## baddeleyite-type hafnium dioxide, Sr replacing Hf, net spin 1 μB at charge -1 and 0 μB at charge -2
DD-r2SCAN results
remark: one charge is never the lowest (negative U); such barriers missed their lab check, and real ones can be far lower
classical capture barrier from the configuration-coordinate curves (electron capture at charge -1): 1.37 eV

## β-trisilicon tetranitride, Sb replacing Si, net spin 1 μB at charge -2 and 0 μB at charge -3
hybrid DFT (HSE06) results
remark: it has rearranged away from the named sites; one vibration describes it poorly; such barriers missed their lab check, and real ones can be far lower
classical capture barrier from the configuration-coordinate curves (electron capture at charge -2): 0.15 eV
Marcus capture barrier (electron capture at charge -2): 0.10 eV